First-principles data

| compound | symmetry | theory | remark | ΔE_mix vs. P-62m Sc3Si5 and P-62m Sc3Sn5 [meV/atom] |
|---|---|---|---|---|
| Sc3Sn2Si3 | No. 189 | DFT (r2SCAN) | doubtful: the cell and its end members may not have kept one structure | 103.1 |